Formula	Case	Theory	Remark	Result
Si3H8 on Co/Si-terminated CoSi(100) with preadsorbed acac (2.6 nm⁻²)	1.56 nm² cell, acac: acetylacetonate	optB88-vdW//rev-vdW-DF2	the same calculation in rev-vdW-DF2 missed its lab check on clean surfaces; an adsorbate has partly split; it may split as it lands	ΔE_ads (negative for stable adsorption) -1.42 eV
V_O carrying 2 extra H atoms near the Si4O5N2/Si(001) heterointerface	0.6 angstroms inside the silicon from interface 2	r2SCAN	one site in one model; one charge is only metastable; a nearby site is lower; a lower state of another sort isn't counted; the same calculation in HSE06 missed its lab check	ε(+2/0) − E_VBM, Si -0.40 eV; ε(+1/0) − E_VBM, Si -1.07 eV
Ru(0001)-p(2×2)-O (θ = 1/4, hcp sites)	O atom (in CH3O; bonded to C, and to 3 Ru of the surface) of the adsorbed product of the step MeOH → OMe* + H* (MeOH dissociates at a bond to H), θ = 0.99 nm⁻²	PBEsol ΔSCF on r2SCAN+rVV10 geometries	the product may have lower forms	E_B(O 1s) (E_F = 0, calibrated to one experimental line) 531.66 eV
gallium zinc oxide (amorphous, 2 Ga per 1 Zn)	Ga atom (neighbours O at 1.80, 1.87 and 1.90 Å; H at 1.60 Å; nearest metal Ga at 2.83 Å; 1.6 Å from the defect) at an O vacancy holding one H (charge +1; as H on metal; the missing O was bonded to 2 Ga and 2 Zn; nearest metals Ga at 1.7 Å, Ga at 2.2 Å, Zn at 2.5 Å, Zn at 2.5 Å and Zn at 2.9 Å)	r2SCAN ΔSCF	not checked against measurements; a learned potential made the glass; without the cell's charged background, about 0.2 eV higher per unit of positive charge	Ga 2p binding energy relative to the average for gallium in the defect-free film 0.13 eV